Simulation summary

Crystal  System  Method  Thermopower S with 1e+18 carriers/cm³ at 300 K [μV/K]  Thermopower S with 1e+19 carriers/cm³ at 300 K [μV/K]  Thermopower S with 1e+20 carriers/cm³ at 300 K [μV/K]  Thermopower S with 1e+21 carriers/cm³ at 300 K [μV/K]
tetragonal double perovskite Ba2HoTaO6  electrons as charge carriers  HSE06  -582  -385  -202  -73